r²SCAN gives F diffusing interstitially in moly disilicide [No. 139] (remark: not checked against measurements) a migration barrier for diffusion within the (001) plane (without zero-point energy) of 0.56 eV and a migration barrier for diffusion within the (001) plane (with zero-point energy) of 0.54 eV.
RPBE on rescaled r2SCAN geometries gives B migration by the interstitial mechanism in TiAlN2 [I41/amd] (on the way B takes a site of N and pushes that atom out) (remark: not checked against measurements; by separate channels that join only at a higher energy) a migration barrier for diffusion within the (001) plane (without zero-point energy) of 0.84 eV and a migration barrier for diffusion within the (001) plane (with zero-point energy from r2SCAN) of 0.79 eV.
RPBE on rescaled r2SCAN geometries gives He diffusing interstitially in tungsten silicide [No. 139] (remark: not checked against measurements) a migration barrier for diffusion within the (001) plane (without zero-point energy) of 0.62 eV and a migration barrier for diffusion within the (001) plane (with zero-point energy from r2SCAN) of 0.55 eV.